InGaZnO4 (amorphous, low density, 5.24 g/cm³), Ga atom (bonded to 4 O; 3.31 Å from the defect) at an O vacancy holding one H (charge +1; as H on metal; the missing O was bonded to 2 Ga and 1 Zn; nearest metals Ga at 1.8 Å, Ga at 1.9 Å, Zn at 2.6 Å, Zn at 3.0 Å and Zn at 3.2 Å) | r2SCAN (remark: such values missed their lab check; a learned potential made the glass) | gallium-71 quadrupolar coupling C_Q: -5.7 MHz | quadrupolar asymmetry: 0.54